Calculated properties

| Formula | Space group | Case | lab value | Theory | Result |
|---|---|---|---|---|---|
| mullite-type Al2Fe2Bi2O9 | - | couplings: orders-hse06, transition: Néel, kelvin: 300 | - | UppASD on a fit to orders in HSE06 | Néel temperature that the spin dynamics takes 33 K |
| Ni3B | Pnma | (301) surface, no spin | - | r²SCAN | work function 5.00 eV |
| 3C-SiC | F-43m, no. 216 | - | bulk modulus 225 GPa (β (3C), 298 K, from elastic constants) | r²SCAN | bulk modulus 227 GPa |
| Sb2OSe2 | C2/m, no. 12 | - | - | vdW-DF3-opt2 | energy of formation -0.63 eV/atom |
| RhNb | P4/mmm, no. 123 | - | - | the RPA on the bulk modulus (on r2SCAN's orbitals) | bulk modulus by the RPA 234 GPa |
| antiperovskite ZnMn3N | - | - | - | r²SCAN | bulk modulus 132 GPa |
| V3Na3O8 | P-3m1, no. 164 | - | - | r²SCAN | volume 12.5 Å³/atom |
| MnCoCa3O6 | C2/c, no. 15 | - | - | r2SCAN+U | net moment 0.00 μB/atom |
| CaBa3N2F2 | Cm, no. 8 | - | - | r²SCAN | energy of formation -2.00 eV/atom |
| MnTe | F-43m, no. 216 | - | MnTe (hexagonal, P63/mmc): formation enthalpy -109.2 kJ/mol (298 K) | r2SCANh | energy of formation -0.73 eV/atom |
| Fe9Co7 | Pm-3m | - | - | r²SCAN | largest atomic moment 3.04 μB; magnetisation 2.45 T; size of the spin polarisation at Fermi level 27 %; lead of parallel spins over the best other order 115.5 meV per magnetic atom |
| AcAg2Bi2 | P4/nmm | - | - | r2SCAN+rVV10 | net moment 0.00 μB/atom |
| Ba2TeSe2 | I4/mmm, no. 139 | - | - | HSE | calculated band gap 1.97 eV |
| monoclinic Mg2B2O5 | - | - | - | HSE | calculated least direct gap 7.24 eV |
| ZnVP2S6 | C2 | - | - | HSE | calculated least direct gap 3.05 eV |
| CaKBO3 | C2/c, no. 15 | - | - | HSE | calculated band gap 5.24 eV |